LaRuIn (C2/m) / DFT (r2SCAN) / electron occupation of the 5d subshell per lanthanum atom 2.2 / mean energy of the filled lanthanum 5d states measured from the Fermi level -2.15 eV / electron occupation of the 4f subshell per lanthanum atom 0.3 / mean energy of the filled lanthanum 4f states measured from the Fermi level -1.42 eV / electron occupation of the 4d subshell per ruthenium atom 7.4 / mean energy of the filled ruthenium 4d states measured from the Fermi level -1.89 eV
RhSbF6 (Fm-3m) / DFT (r2SCAN) / electron occupation of the 4d subshell per rhodium atom 7.1 / occupied Rh 4d band centre relative to the VBM -1.41 eV / electron occupation of the 5s subshell per antimony atom 1.7 / occupied Sb 5s band centre relative to the VBM -5.67 eV / electron occupation of the 5p subshell per antimony atom 0.9 / occupied Sb 5p band centre relative to the VBM -6.31 eV
C8H6N2O4 (C2221) / r2SCAN+rVV10 / electron occupation of the 2p subshell per carbon atom 2.5 / occupied C 2p band centre relative to the VBM -5.30 eV / electron occupation of the 1s subshell per hydrogen atom 0.6 / occupied H 1s band centre relative to the VBM -6.25 eV / electron occupation of the 2p subshell per oxygen atom 4.5 / occupied O 2p band centre relative to the VBM -4.29 eV
Mn2NiPt9 (P4/mmm) / DFT (r2SCAN) / electron occupation of the 3d subshell per manganese atom 5.5 / mean energy of the filled manganese 3d states measured from the Fermi level -2.88 eV / electron occupation of the 3d subshell per nickel atom 8.7 / mean energy of the filled nickel 3d states measured from the Fermi level -1.91 eV / electron occupation of the 5d subshell per platinum atom 9.0 / mean energy of the filled platinum 5d states measured from the Fermi level -3.51 eV